DFT results

PET-OMat-S (machine-learned potential) predicts that HgCl (space group Fm-3m) (remark: doubtful: it includes the strain energy of another functional's geometry) has a ΔE (vs. I4/mmm phase) of 322.6 meV atom⁻¹.
LDA gives Nb₂O₅ (space group Pmmn, no. 59) (remark: doubtful: it includes the strain energy of another functional's geometry) a ΔE (vs. I4/mmm phase) of -166.5 meV atom⁻¹.
TPSS gives WN (space group P6₃/mmc, no. 194) (remark: doubtful: it includes the strain energy of another functional's geometry) a ΔE (vs. I4/mmm phase) of -191.8 meV atom⁻¹.
r2SCAN gives NaAgO (space group I4/mmm) (started as I-4m2) a ΔE (vs. I4/mmm phase) of 0.00 meV atom⁻¹.
MS2 predicts that Co (space group Cmcm, no. 63) (remark: doubtful: it includes the strain energy of another functional's geometry) has a ΔE (vs. I4/mmm phase) of 264.3 meV atom⁻¹.
PBE predicts that CsAgO (space group I4/mmm) (started as I-4m2) has a ΔE (vs. I4/mmm phase) of 0.00 meV atom⁻¹.
PBE gives Fe₂Ni (space group Fd3̄m, no. 227) (remark: doubtful) a ΔE (vs. I4/mmm phase) of 185.0 meV atom⁻¹.
PET-OMat-S (machine-learned potential) predicts that 2-MnP₄ (space group P1̄, no. 2) has a ΔE (vs. I4/mmm phase) of -565.8 meV atom⁻¹.
PBEsol gives rutile VO₂ (space group P4₂/mnm, no. 136) (relaxed from the rutile structure) (remark: doubtful: it includes the strain energy of another functional's geometry) a ΔE (vs. I4/mmm phase) of -9.81 meV atom⁻¹.
LDA predicts that CaC₂ (space group P1̄, no. 2) (starting from P1̄ structure 1) has a ΔE (vs. I4/mmm phase) of -1.25 meV atom⁻¹.
MACE-MPA-0 (machine-learned potential) gives Ta₂O₅ (space group Cmmm, no. 65) a ΔE (vs. I4/mmm phase) of -124.2 meV atom⁻¹.
SCAN gives Nb2S5 (space group Cmmm) (remark: doubtful: it includes the strain energy of another functional's geometry) a ΔE (vs. I4/mmm phase) of -110.6 meV atom⁻¹.
GFN1-xTB (tight binding) gives Cu (space group Fm3̄m, no. 225) a ΔE (vs. I4/mmm phase) of -16.60 meV atom⁻¹.
SevenNet-l3i5 (machine-learned potential) predicts that alpha-quartz SiO2 (space group P3221) has a ΔE (vs. I4/mmm phase) of -2.44 meV atom⁻¹.